Calculated properties

LC-ωPBE-D3(BJ)/SMD//B3LYP-D4 gives the aqueous cleavage of the B-O bond of [B(OH)2(OOH)-OH]⁻ by H2O2 (keeping its O-O bond) (3 further explicit waters, etchant at 1 mol/L, an alternative to the lowest path found, dissociative path) (remark: this method missed its lab check) a ΔG‡ at 25 °C (maximum rise in G from the reactants or any prior minimum) of 75.6 kJ/mol.
ωB97M-V/SMD//B3LYP-D4 gives the aqueous cleavage of the B-O bond of [B(OH)F2-OSiH3]⁻ (a cluster model of borosilicate glass) by water (3 further explicit waters, in pure water, dissociative path) (remark: this method missed its lab check; rough, as its top isn't a saddle) a ΔG‡ at 25 °C (maximum rise in G from the reactants or any prior minimum) of 108.3 kJ/mol and a log₁₀(k_TST/s⁻¹) per bond (pure H₂O, 25 °C) of -6.2.
r²SCAN-D4/SMD//B3LYP-D4 gives the aqueous cleavage of the Si-O bond of Si(OH)3-OSn(OH)3 (a cluster model of a silicate of Sn) by OH⁻ (3 further explicit waters, etchant at 1 mol/L, associative path) (remark: this method missed its lab check; the metal has fewer neighbors than in many solids, so may react far more easily than its film; the metal may hold too few waters; forms with a further bridge, which can be much lower, were left out) a ΔG‡ at 25 °C (maximum rise in G from the reactants or any prior minimum) of 87.8 kJ/mol and a decadic logarithm of the Eyring–Polanyi rate per bond in s⁻¹ at 25 °C with etchant at 1 mol dm⁻³ of -2.6.
LC-ωPBE-D3(BJ)/SMD//B3LYP-D4 predicts that the aqueous cleavage of the In-N bond of [In(OH)3-NH2]⁻ (a cluster model of InN in an alkali) by water (3 extra explicit H2O, pure water, hydrolysis reaction) (remark: this method missed its lab check; the metal has fewer neighbors than in many solids, so may react far more easily than its film; the metal may hold too few waters; ωB97M-V's barriers on metals are below measured ones) has a ΔG‡ at 25 °C (maximum rise in G from the reactants or any prior minimum) of 28.7 kJ/mol and a log₁₀(k_TST/s⁻¹) per bond (pure H₂O, 25 °C) of 7.8.